Calculated properties

Compound	Symmetry	System	Theory	Remark	Result
Sr2Ag3In4Sn	P-4m2	neutral Sr_In defect (site 1 of 3), 30 atoms per supercell	DFT-r2SCAN	-	DOS within ~0.4 eV of EF 0.409 states/eV per atom
HfAu2In	Fm-3m	-	optB88-vdW	-	DOS within ~0.4 eV of EF 0.335 states/eV per atom
Rh5GaS8	F222	-	HSEsol	-	DOS within ~0.4 eV of EF 0.301 states/eV per atom
Ti2Ta2AlC3	P3m1	-	r2SCAN-L	-	DOS within ~0.4 eV of EF 0.289 states/eV per atom
VIn15	Immm	pair in the close arrangement	N12	-	DOS within ~0.4 eV of EF 0.570 states/eV per atom; spin polarization near EF 10.93 %; total spin moment per cell 4.754 μB; maximum atom-resolved spin moment 2.093 μB
LaPdAs	P63/mmc	Zn_As defect, sublattice concentration 1/8	DFT-r2SCAN	doubtful: the average over energy may be far from the value at the Fermi level itself, and can even change the other way	DOS within ~0.4 eV of EF 0.345 states/eV per atom
Zr4Zn3Al	P4/mmm	neutral Vac_Zn defect (site 1 of 2), 32 atoms per supercell	HISS	-	DOS within ~0.4 eV of EF 0.553 states/eV per atom
RhNi4CuAl6	Amm2	-	r2SCAN+rVV10	-	DOS within ~0.4 eV of EF 0.374 states/eV per atom
Ga4N3P	R3m	neutral Vac_Ga defect (site 2 of 4), 32 atoms per supercell	r2SCAN+SOC	-	DOS within ~0.4 eV of EF 0.199 states/eV per atom
Nb15Ru	Pm-3m	-	HISS	-	DOS within ~0.4 eV of EF 1.014 states/eV per atom
Sc4InGaN2	P-6m2	neutral Ga_N defect, 32 atoms per supercell	DFT-PBEsol	-	DOS within ~0.4 eV of EF 0.591 states/eV per atom
η-Ta2N3	-	-	DFT-HSE06	-	DOS within ~0.4 eV of EF 0.193 states/eV per atom
Hf5TiC6	P4/mmm	Zr_Hf defect (site 3 of 3), sublattice concentration 1/20	DFT (LDA)	-	DOS within ~0.4 eV of EF 0.153 states/eV per atom
Co8Al7W	I4/mmm	pair in the close arrangement	DFT-r2SCAN	-	DOS within ~0.4 eV of EF 0.409 states/eV per atom; spin polarization near EF 46.00 %; total spin moment per cell 8.004 μB; maximum atom-resolved spin moment 0.748 μB; E_int of the pair (< 0 for attraction) -0.284 eV
LaAg2Al2	I4/mmm	In_Ag defect, x_In = 25%	DFT-HSE06	-	DOS within ~0.4 eV of EF 0.361 states/eV per atom
Ba2Sr2PdAu3	Pmm2	-	DFT-PBEsol	-	DOS within ~0.4 eV of EF 0.557 states/eV per atom; ΔE_mix vs. Pmm2 Sr4PdAu3 and Pmm2 Ba4PdAu3 5.740 meV per atom
SrFeCr2O8	P-3m1	neutral Vac_O defect (1-fold site), 36 atoms per supercell	DFT-HSE06	-	DOS within ~0.4 eV of EF 0.121 states/eV per atom; spin polarization near EF -71.88 %; total spin moment per cell 16 μB; maximum atom-resolved spin moment 4.078 μB
Mg5Zn2In	Fmmm	neutral Mg_i defect, 32 atoms per supercell	DFT (LDA)	-	DOS within ~0.4 eV of EF 0.378 states/eV per atom
Mg3Y3PtSi2	P31m	As_Si defect, sublattice concentration 1/12	DFT-HSE06	-	DOS within ~0.4 eV of EF 0.241 states/eV per atom
CaMgSb	I4/mmm	Hf substituting for Ca, 1 in 18	HSE12s	-	DOS within ~0.4 eV of EF 0.187 states/eV per atom
AuCu2Sn3	P-3m1	neutral Au_i defect, 36 atoms per supercell	DFT-HSE06	-	DOS within ~0.4 eV of EF 0.255 states/eV per atom
HfTiAsP	P63mc	Se substituting for P, 1 in 8	optB88-vdW	-	DOS within ~0.4 eV of EF 0.377 states/eV per atom
La2Au6Al	P-3m1	neutral H_i defect, 27 atoms per supercell	rMS-RPBEl	-	DOS within ~0.4 eV of EF 0.428 states/eV per atom
SrPt6Ga4	P-6m2	Pb_Ga defect (9-fold site), sublattice concentration 1/12	DFT-PBEsol	-	DOS within ~0.4 eV of EF 0.381 states/eV per atom